We ran DFT-r2SCAN on NiCo3Si8 (#221) and found that its ρ is 5.06 g/cm^3, its E_hull (compound itself excluded from the hull) is -10 meV atom⁻¹, its cohesive energy of the solid is 5.10 eV per atom and its D(E_F) is 0.26 per eV per atom.

We ran r²SCAN+U+rVV10 on V2Te2O7F2 (P-1) and found that its ρ is 5.09 g/cm^3 and its E_hull (compound itself excluded from the hull) is 14 meV atom⁻¹.

When Bi4ThAc3 (#166) is calculated with DFT-r2SCAN, the ρ is 9.29 g/cm^3, the E_hull (compound itself excluded from the hull) is 2 meV atom⁻¹, the cohesive energy of the solid is 4.36 eV per atom and the D(E_F) is 0.33 per eV per atom.

We ran DFT-r2SCAN on Li6CuH8 (Fm-3m) and found that its ρ is 1.53 g/cm^3, its cohesive energy of the solid is 2.43 eV per atom and its D(E_F) is 0.109 per eV per atom.

When MoZrHfTe2 (#107) is calculated with r²SCAN+D4, the ρ is 8.66 g/cm^3 and the D(E_F) is 0.422 per eV per atom.

We ran DFT-r2SCAN on Al2BiLaO6 (#146) and found that its ρ is 7.55 g/cm^3, its E_hull (compound itself excluded from the hull) is 34 meV atom⁻¹ and its cohesive energy of the solid is 5.98 eV per atom.

We ran DFT-r2SCAN on B6C (#12) and found that its ρ is 2.36 g/cm^3, its E_hull (compound itself excluded from the hull) is 52 meV atom⁻¹, its cohesive energy of the solid is 6.44 eV per atom and its D(E_F) is 0.05 per eV per atom.

When Na3N (#62) is calculated with DFT-r2SCAN, the ρ is 1.94 g/cm^3, the E_hull (compound itself excluded from the hull) is 276 meV atom⁻¹, the cohesive energy of the solid is 1.78 eV per atom and the D(E_F) is 0.04 per eV per atom.